First-principles data

| Formula | System | Theory | Remark | Interfacial Sc–Rh contact density (Sc in the film, Rh in the electrode) [per nm²] | Minimum distance between Sc in the film and Rh in the electrode [Å] | Average length of interfacial contacts between Sc atoms of the film and Rh atoms of the electrode [Å] | Interfacial Sc–Al contact density (Sc in the film, Al in the electrode) [per nm²] | Minimum distance between Sc in the film and Al in the electrode [Å] | Average length of interfacial contacts between Sc atoms of the film and Al atoms of the electrode [Å] |
|---|---|---|---|---|---|---|---|---|---|
| RhAl/Ga$_{0.67}$Sc$_{0.33}$N/RhAl stack in short circuit ((0001)-oriented wurtzite film, Rh-terminated (001) electrodes) | 8 cation planes thick, ordered alloy with zigzag chains of the rarer cation, CsCl-type RhAl strained to fit the film, abrupt single-domain model, at the interface that the polarization points toward | r2SCAN+rVV10 | not checked against measurements | 14.1 | 2.62 | 3.08 | 1.2 | 3.49 | 3.49 |